r²SCAN+rVV10 run on amorphous Al₂O₃ with 7.2×10¹⁴ OH/cm², reaction InMe3 → InMe2* + Me* (InMe3 = trimethylindium), supercell area of 1.11 nm² (remark: one patch of a glass that a learned potential made; the slab has a lower form) finished: qB(reacting Al, TS) from Bader charge analysis = 2.60 e, qB(reacting O, TS) from Bader charge analysis = -1.72 e, qB(reacting In, TS) from Bader charge analysis = 1.36 e, qB(reacting C, TS) from Bader charge analysis = -0.48 e